crystal; space group; functional; result
red bronze Mo3KO9; C2/m; r2SCAN+U; "Mo–O nearest-neighbor distance 1.68 Å; K–O nearest-neighbor distance 2.63 Å"
AlMgLa; Imma; r2SCAN meta-GGA; "Mg–Mg nearest-neighbor distance 2.93 Å; Mg–Al nearest-neighbor distance 2.97 Å; La–Al nearest-neighbor distance 3.37 Å"
La6Ge2PTe3; C2/m; r2SCAN+rVV10; "La–Ge nearest-neighbor distance 3.03 Å; La–P nearest-neighbor distance 3.04 Å; La–Te nearest-neighbor distance 3.28 Å"
In3MnNa3Cl8; R-3m; r2SCAN+U+rVV10; "Mn–Cl nearest-neighbor distance 2.57 Å; Na–Cl nearest-neighbor distance 2.76 Å; In–Cl nearest-neighbor distance 3.15 Å"
GaHf4C2; Cmcm; r2SCAN meta-GGA; "Hf–C nearest-neighbor distance 2.26 Å; Hf–Ga nearest-neighbor distance 2.69 Å"
Pt2Ni; Cmcm; r2SCAN meta-GGA; Ni–Pt nearest-neighbor distance 2.63 Å
Ni2TbSi2; I4/mmm; r2SCAN meta-GGA; "Ni–Si nearest-neighbor distance 2.29 Å; Tb–Si nearest-neighbor distance 3.05 Å"
CsPa2Cl8; P-1; r2SCAN+rVV10; "Pa–Cl nearest-neighbor distance 2.61 Å; Cs–Cl nearest-neighbor distance 3.46 Å"
SrSnBr4; C2/m; r2SCAN+rVV10; "Sn–Br nearest-neighbor distance 2.98 Å; Sr–Br nearest-neighbor distance 3.03 Å"
V3SiN; Cmcm; r2SCAN meta-GGA; "V–N nearest-neighbor distance 1.97 Å; V–Si nearest-neighbor distance 2.46 Å"
PtAuZn; Amm2; r2SCAN meta-GGA; "Pt–Zn nearest-neighbor distance 2.68 Å; Pt–Au nearest-neighbor distance 2.75 Å; Au–Zn nearest-neighbor distance 2.76 Å"
MnCoCuTe3; P21/m; r2SCAN+rVV10; "Co–Co nearest-neighbor distance 2.51 Å; Co–Te nearest-neighbor distance 2.52 Å; Cu–Te nearest-neighbor distance 2.58 Å; Mn–Te nearest-neighbor distance 2.68 Å"
C7H17Cl2F3N2O4Pt; P-1; r2SCAN+rVV10; "H–O nearest-neighbor distance 0.99 Å; N–H nearest-neighbor distance 1.03 Å; H–C nearest-neighbor distance 1.09 Å; C–O nearest-neighbor distance 1.23 Å; C–F nearest-neighbor distance 1.34 Å; N–C nearest-neighbor distance 1.48 Å"
neptunium tetrachloride; C2/m; r2SCAN+rVV10; Np–Cl nearest-neighbor distance 2.48 Å
Ga2Ni2Sr; Fddd; r2SCAN meta-GGA; "Ni–Ga nearest-neighbor distance 2.35 Å; Sr–Ni nearest-neighbor distance 3.21 Å"
C13H14N4S; Pc; r2SCAN+rVV10; "H–N nearest-neighbor distance 1.03 Å; C–H nearest-neighbor distance 1.08 Å; C–N nearest-neighbor distance 1.34 Å; C–C nearest-neighbor distance 1.39 Å; C–S nearest-neighbor distance 1.70 Å"
V4Ce3CaO16; P-4m2; r2SCAN+U; "V–O nearest-neighbor distance 1.69 Å; Ce–O nearest-neighbor distance 2.36 Å; Ca–O nearest-neighbor distance 2.40 Å"
Sn2GaZr6; P-62m; r2SCAN meta-GGA; "Zr–Ga nearest-neighbor distance 2.72 Å; Zr–Sn nearest-neighbor distance 2.97 Å"
Sc2NaKCl8; P2/m; r2SCAN+rVV10; "Sc–Cl nearest-neighbor distance 2.42 Å; Na–Cl nearest-neighbor distance 2.76 Å; K–Cl nearest-neighbor distance 2.93 Å"
Pt2YSi; Cmcm; r2SCAN meta-GGA; "Pt–Si nearest-neighbor distance 2.47 Å; Y–Si nearest-neighbor distance 2.87 Å"
NaBa2TcH6; Fm-3m; r2SCAN meta-GGA; "Tc–H nearest-neighbor distance 1.82 Å; Na–H nearest-neighbor distance 2.26 Å; Ba–H nearest-neighbor distance 2.90 Å"
CuPd6Sb2; C2/m; r2SCAN meta-GGA; "Pd–Cu nearest-neighbor distance 2.62 Å; Pd–Sb nearest-neighbor distance 2.67 Å"
BiIr2Ti2Sb; Pm; r2SCAN meta-GGA; "Ti–Ir nearest-neighbor distance 2.60 Å; Ir–Sb nearest-neighbor distance 2.64 Å; Ir–Bi nearest-neighbor distance 2.70 Å"
Pt2NiSc; P4/mmm; r2SCAN meta-GGA; "Ni–Pt nearest-neighbor distance 2.74 Å; Sc–Pt nearest-neighbor distance 2.74 Å"